| formula | system | functional | net spin on all the Fe atoms [electrons] | net spin on all the Ga atoms [electrons] | net spin on all the In atoms [electrons] | net spin on all the N atoms [electrons] |
|---|---|---|---|---|---|---|
| GaN | In–Fe defect pair (In_Ga–Fe_Ga), 0 charge state, S = 5/2, symmetry close to Cs | DD-PBE0 on HSE06 geometries | 4.06 | 0.11 | 0.01 | 0.82 |